First-principles data

rev-vdW-DF2 predicts that adsorbed cyclo[C(CH3)(NCH3)N(CH3)SiH2] on Ni–Si-terminated NiSi(010) (lattice setting b < a < c) (remark: a bond is so stretched that an adsorbate may be little more than its pieces; some starts fell apart, so it may be short-lived) has a longest Si-H bond length within the adsorbate of 1.64 Å and a Si-N bond length within the adsorbate of 1.73 Å.
rev-vdW-DF2 predicts that Si3H8 adsorbed on Si-terminated IrSi(011) (axes b < a < c) precovered with 4.4 PF3 per nm² (1.57 nm² cell) has a longest Si-H bond length within the adsorbate of 1.50 Å and a Si-Si bond length within the adsorbate of 2.35 Å.